Calculated properties

Compound & Space group & Case & Functional & Remark & Result \\
\hline
TiSnO4 & P21 & - & GGA-PBE & - & volume 24.0 Å³ per atom \\
ZrCoAs & P-42m & - & DFT-LDA & - & calculated band gap Eg 0.00 eV \\
TiSi2O6 & C2 & -0.75% biaxial strain parallel to (001) & rigid-ion Morse (force field) & without LO-TO splitting & highest phonon wavenumber at q = 0 (without LO–TO splitting) 1034 cm^-1 \\
AlGaO3 & R3c & lattice fixed to that of InAlO3 & GGA-PBEsol & - & mean nearest-neighbor separation 1.971 Å; ⟨dNN⟩ (Ga site, 6-fold coordination) 2.077 Å \\
Mg2SSe & P63mc & - & HSE & - & calculated band gap Eg 3.80 eV \\
Zr2GeSn & P3m1 & - & PET-MAD-S 1.6 (machine-learned potential) & - & volume 24.0 Å³ per atom \\
Ta2ZrC3 & P-3m1 & +3.6% biaxial strain parallel to (0001) & r²SCAN & - & electronic density of states near the Fermi level (within about 0.4 eV) 0.266 states/eV per atom; E(ε) − E(0) 52.54 meV atom⁻¹; average in-plane normal stress (+ tensile, − compressive) 19.42 GPa \\
NbWO4 & P-421m & - & GGA-PBE & - & E_f -2.21 eV per atom \\
HgNa4P2 & R-3m & - & DFT-LDA & doubtful: it includes the strain energy of another functional's geometry & E_f -0.36 eV per atom \\
AlTi & P2/m & - & GGA-PBEsol & - & shortest center-to-vertex distance in the Ti coordination polyhedron 2.733 Å; longest Ti–X distance (X = first-shell neighbor) 3.276 Å \\
RhCo3Si4 & R3 & +2.4% biaxial strain in the (0001) plane & GFN1-xTB (tight binding) & - & E(ε) − E(0) 9.631 meV atom⁻¹; average in-plane normal stress (+ tensile, − compressive) 5.017 GPa \\
Ti2ZnCdO6 & R3 & -0.5% biaxial strain parallel to (0001) & GGA-PBEsol & - & volume 10.9 Å³ per atom \\
BiSb3Te6 & - & two-dimensional (2D) nanosheet, isotropic in-plane strain of +2% & GGA-PBE & - & directionally averaged hole effective mass (harmonic mean) 0.533 m0; E(ε) − E(0) 5.109 meV atom⁻¹; mean normal membrane stress (tension positive) 1.319 N/m \\
Hf3NbO8 & P2/m & - & GGA-PBEsol & - & E_f -3.36 eV per atom \\
TiGeO4 & Cmmm & - & HSE & - & calculated band gap Eg 2.89 eV \\
Ga3AlB4N4P4 & P-6m2 & - & PET-OMAD-S+D3(BJ) (machine-learned potential) & - & E_f -0.17 eV per atom \\